LuNiO2 [P21/m], double counting: following, bands: pbesol, kelvin: 600
functional: PBEsol+DMFT at 600 K, paramagnetic
paramagnetic DFT+DMFT gap: 1.4 eV
largest long-time local moment (z component, paramagnetic DMFT): 0.99 Bohr magnetons
largest equal-time local moment ⟨m_z²⟩^(1/2) from dynamical mean-field theory (DMFT): 1.12 Bohr magnetons

CaMn2F6 [Immm], double counting: following, bands: r2scan, kelvin: 600
functional: r²SCAN+DMFT at 600 K, paramagnetic
paramagnetic DFT+DMFT gap: 7.4 eV
largest long-time local moment (z component, paramagnetic DMFT): 4.94 Bohr magnetons
largest equal-time local moment ⟨m_z²⟩^(1/2) from dynamical mean-field theory (DMFT): 4.94 Bohr magnetons